DFT results

| crystal | space group | system | method | remark | result | lab value |
|---|---|---|---|---|---|---|
| Cd1 Ce1 H7 Sc1 | C2/m, no. 12 | - | r2SCAN | - | density 5.04 g/cm³; energy above competing phases 96 meV/atom; cohesive energy 2.94 eV/atom | - |
| Ru2 Si1 Sr1 | Cmcm, no. 63 | - | r2SCAN | - | energy of formation -0.30 eV per atom | - |
| Pd13 Te2 | P-1, no. 2 | - | r2SCAN | - | net moment 0.00 μB per atom | - |
| Cu3 O5 Sb1 Sr1 | P2221, no. 17 | - | r2SCAN | - | volume 13.9 Å³ per atom | - |
| Ba1 Bi1 In2 Sb1 | Pm, no. 6 | - | r2SCAN+rVV10 | - | energy of formation -0.62 eV per atom | - |
| (11-20)-oriented Co1 Sb2 Sc6 surface | P-62m, no. 189 | spin-unpolarized | PBEsol | - | surface energy 1.17 J/m² | - |
| O7 Sr1 Te2 Zn2 | R32, no. 155 | - | HSE06 | - | calculated least direct gap 3.90 eV | - |
| Ca2 Co1 Fe2 N3 | C2/c, no. 15 | - | r2SCAN | - | density 4.47 g/cm³; energy above competing phases 29 meV/atom; cohesive energy 4.71 eV/atom | - |
| neodymium orthoferrite (NdFeO3) | - | (012) face | r2SCAN+U | - | surface energy 1.46 J/m² | - |
| Br7 Cr1 In1 | P-1, no. 2 | - | r2SCAN+U+rVV10 | - | calculated band gap 2.02 eV | - |
| (101)-oriented α-molybdenum disilicide surface | I4/mmm, no. 139 | - | PBEsol | - | work function 5.04 eV | MoSi2 (I4/mmm): work function 4.73 eV |
| Al1 N1 Ti3 | Cmcm, no. 63 | - | r2SCAN | - | density 4.44 g/cm³; energy above competing phases -26 meV/atom; cohesive energy 5.57 eV/atom; states at Fermi level 0.55 per eV per atom | - |
| SnIrS4 | Pnma | - | r2SCAN+rVV10 | - | density 6.26 g/cm³; energy above competing phases 11 meV/atom; cohesive energy 4.41 eV/atom | - |
| (102)-oriented Ba2 O5 Rh1 surface | Pnma, no. 62 | - | r2SCAN | - | surface energy 0.66 J/m² | - |
| Ge2 In2 Te1 | I41/amd, no. 141 | - | r2SCAN+rVV10 | - | energy of formation -0.10 eV per atom | - |
| (010)-oriented Cl2 Li5 P1 S4 surface | Amm2, no. 38 | - | r2SCAN | - | surface energy 0.25 J/m² | - |
| (100)-oriented Al1 Ba1 Na1 O6 W1 surface | P4/nmm, no. 129 | - | r2SCAN | - | surface energy 0.99 J/m² | - |
| Na3Ni(AsO4)(CO3) | P21/m | - | HSE06 | - | calculated band gap 5.23 eV | - |
| Fe2 Ir1 Mn1 O6 | Ibca, no. 73 | - | r2SCAN+U | - | volume 10.7 Å³ per atom | - |
| Al3 O12 V2 Y3 | Ia-3d, no. 230 | - | a test of r2SCAN+U's magnetic order (no splitting calculated) | not an altermagnet | mean altermagnetic splitting in HSE06 0.000 eV | - |
| N1 Nb3 | C2221, no. 20 | - | PBEsol | - | net moment 0.00 μB per atom | - |
| Sc4N | P-3m1 | - | r2SCAN | - | density 3.29 g/cm³; energy above competing phases 48 meV/atom; cohesive energy 5.01 eV/atom; states at Fermi level 0.51 per eV per atom | - |
| N4 Si1 Ti2 | C2/m, no. 12 | - | r2SCAN | - | volume 10.5 Å³ per atom | - |
| Co2 Ru1 Sb4 | I4/mmm, no. 139 | - | r2SCAN+rVV10 | the magnetic order is undecided | largest atomic moment 0.76 μB; magnetisation 0.05 T; size of the spin polarisation at Fermi level 6 %; lead of parallel spins over the best other order 2 meV per magnetic atom | - |
| B4 Mn3 | Immm, no. 71 | - | r2SCAN | - | shear modulus 183 GPa; Young's modulus 439 GPa | - |
| Ba3LaCuAs4 | P21/c | - | r2SCAN | - | energy of formation -1.24 eV per atom | - |
| RuB3 | Pmmn | - | r2SCAN | - | volume 8.4 Å³ per atom | - |
| (101)-oriented Bi2 Cd1 In1 Na1 surface | P2/m, no. 10 | - | r2SCAN+rVV10 | - | work function 3.72 eV | - |
| Mn1 O4 Sr3 | Pmmm, no. 47 | - | r2SCAN | - | bulk modulus 105 GPa | - |
| ZnPtCrO3 | P-1 | - | r2SCAN+U | - | net moment 0.00 μB per atom | - |
| Au2 O1 Se4 Zr1 | P21/m, no. 11 | - | r2SCAN+rVV10 | without spin-orbit coupling | calculated band gap 0.00 eV | - |
| potassium hexafluoroniobate | Fm-3m, no. 225 | - | HSE06 | - | bulk modulus in HSE06 15 GPa; shear modulus in HSE06 5 GPa; Young's modulus in HSE06 14 GPa | - |